Simulation summary

Compound & Space group & Method & Lattice constant a [Å] & Lattice constant b [Å] & Lattice constant c [Å] & Β of the conventional cell [°] \\
\hline
K$_2$Ni$_3$O$_4$ & #15 & PBE+U & 14.52 & 6.405 & 5.799 & 101.4 \\